Computed values

Q: What does r²SCAN give for Cu6GaAl (space group Fm-3m)?
A: The D$_{calc}$ is 8.21 g/cm³, the energy relative to the most stable decomposition products is 14 meV atom⁻¹, the E$_{coh}$ is 3.86 eV/atom and the density of states at the Fermi level is 0.29 per eV per atom.